DFT results

Hf₂ScSrN₄ (C2/m, #12); DFT (r2SCAN); mean atomic volume 12.9 Å³/atom
LiGe10MoTe8Se4 (P3m1); r2SCAN+rVV10; heat of formation -0.16 eV per atom
Ni₃CsS₄ (P6/mmm, #191); DFT (r2SCAN); total magnetic moment per atom 0.00 μB per atom
Sc₁₆GdBa₁₅O₄₀ (Pm, #6); DFT (r2SCAN) (remark: the magnetic order is undecided); total magnetic moment per atom 0.08 μB per atom